Computed values

[r²SCAN+rVV10] organosilicate glass (SiCOH) with one methyl group to three Si (modelled as Si30C10O55H30), reaction Si-O + HCl → Si-Cl + H-O of one molecule with one Si-O bond, at one 1.63 Å bond picked for a low product, with the attacked Si bonded to 3 O and 1 C, and the leaving O to 2 Si at an angle of 151° to the bond (remark: this method missed its lab check on reaction energies; the glass is a bond-switching model): Δ_rG at 25 °C and gas partial pressures of 1 bar each = 0.17 eV, Δ_rG at 400 °C and gas partial pressures of 1 bar each = 0.72 eV, Δ_rG at 900 °C and gas partial pressures of 1 bar each = 1.41 eV
[CCSD(T)//ωB97X-D3(BJ)] gas-phase dissociation GaMe(OEt) → Ga(OEt) + CH3 (remark: not checked against measurements): BDE(0 K) = 0.87 eV
[RPBE//rev-vdW-DF2] cyclo-[C(CH(CH2)2)CHCC(CH3)(O)CHCH] on Ru(10-15) (remark: the same calculation in rev-vdW-DF2 missed its lab check): formation energy relative to CH4(g), H2O(g) and H2(g) = 12.41 eV
[PBE0-D4//rev-vdW-DF2] solid Ga(thf)Cl3, molecular crystal, space group P21/m, 2 formula units per primitive cell (remark: the same calculation in rev-vdW-DF2 missed its lab check on differences between like compounds): sublimation energy excluding zero-point and thermal contributions = 94.1 kJ/mol, ΔH_subl at T = 298 K = 88.9 kJ/mol, D4 vdW part of the vibrationless sublimation energy = 80.9 kJ/mol
[DFT-r2SCAN] amorphous indium-gallium oxide (1:1 In:Ga), In atom (neighbours O at 2.08, 2.08, 2.09, 2.10 and 2.26 Å; nearest metal Ga at 3.29 Å; 6.06 Å from the defect) at an O vacancy holding one H (charge 0; as H on metal; the missing O was bonded to 2 In and 1 Ga; nearest metals Ga at 1.8 Å, In at 2.3 Å, In at 2.6 Å, In at 3.7 Å and In at 3.7 Å) (remark: not checked against measurements; a learned potential made the glass; it may ionize in a larger cell; this method's Ga and In couplings were 30 to 70% too small in two measured radicals; the isotropic part lacks core polarization; this form is never the stable one in HSE06): isotropic part of the ¹¹⁵In hyperfine tensor = 118 MHz, principal value of A(¹¹⁵In) with the smallest magnitude = 116 MHz, principal value of A(¹¹⁵In) with the second-largest magnitude = 116 MHz, ¹¹⁵In HFCC (largest-magnitude principal component) = 121 MHz
[transition-state theory on rev-vdW-DF2//r²SCAN+rVV10] amorphous Al2O3 with 7.2 OH per nm², reaction [C2H2N3]* + Mo(CO)6 → [C2H2N3]Mo(CO)5* + CO at a full inhibitor layer of 1,2,4-triazole (bound by triazole + OH* → C2H2N3* + H2O; 2.7 per nm²), less one molecule per cell,, 1.11 nm² cell, gas at 10 Pa (remark: not checked against measurements; an unconfirmed saddle; one patch of a glass that a learned potential made; the separated products may be too high; the slab has a lower form; with estimated vibrations): lg(r_net / s⁻¹) per site, competing pathways excluded, T = 150 °C = -10.7, lg(r_net / s⁻¹) per site, competing pathways excluded, T = 250 °C = -8.6, lg(r_net / s⁻¹) per site, competing pathways excluded, T = 350 °C = -7.1
[ωB97M-V//ωB97X-D3(BJ)] gas-phase dissociation ZrCpF3⁻ → ZrF3⁻ + Cp (remark: not checked against measurements): energy change on dissociation at 0 K = 3.37 eV
[ωB97M-V without VV10//ωB97X-D3(BJ)] gaseous MoF3Cl, name: chlorotrifluoromolybdenum: dipole moment μ = 0.76 D
[rev-vdW-DF2] the reaction PhEt* + O* → cyclo[C(CHCH3)CHCHCHCHCH]* + OH* on Mo(111), PhEt: ethylbenzene (remark: this method missed its lab check): energy barrier measured from the isolated adsorbed reactants = 0.72 eV
[HSE06 on r²SCAN geometries] amorphous Ga-Zn oxide (Ga:Zn = 2:1), O atom (bonded to 2 Ga and 1 Zn; 3.95 Å from the defect) at interstitial H (charge +1; as a hydroxyl; nearest metals Zn at 2.2 Å, Zn at 2.4 Å, Zn at 2.5 Å, Ga at 2.7 Å and Zn at 2.9 Å) (remark: such values missed their lab check; a learned potential made the glass): nuclear quadrupole coupling constant C_Q of ¹⁷O = 5.80 MHz
[harmonic transition-state theory on RPBE//rev-vdW-DF2] SiClF2* dissociation to SiF2* + Cl* on the NiSi(111) surface exposing both Ni and Si: log10 of the forward rate constant in s⁻¹ at 200 °C = 8.6, log10 of the forward rate constant in s⁻¹ at 300 °C = 9.3, log10 of the forward rate constant in s⁻¹ at 400 °C = 9.8, 300 °C reverse rate constant per site at unit coverages, log10(k/s⁻¹) = 5.6
[collision-limit rate theory on PBE0-D3(BJ)//ωB97X-D3(BJ)] gas-phase ligand exchange CoCp(CO)2 + AlH3 → CoH(CO)2 + AlH2Cp (remark: not checked against measurements; no saddle was found, and the real rate may be far lower; one step's saddle wasn't found in DFT; needs a change of spin, so may be far slower): triplet-channel upper bound on log₁₀[k_∞(100 °C)/(cm³ molecule⁻¹ s⁻¹)] = -22.2, triplet-channel upper bound on log₁₀[k_∞(200 °C)/(cm³ molecule⁻¹ s⁻¹)] = -18.7, triplet-channel upper bound on log₁₀[k_∞(300 °C)/(cm³ molecule⁻¹ s⁻¹)] = -16.4, triplet-channel upper bound on log₁₀[k_∞(400 °C)/(cm³ molecule⁻¹ s⁻¹)] = -14.8